compound; space group; system; method; work function [eV]
CoGeNiSi(010) surface; Pmc21; 11.6 Å thin film; GGA-PBEsol; 4.37